Computed values

K$_6$MgSi$_8$ [I-42m]
functional: r2SCAN meta-GGA
V/N: 32 Å³ per atom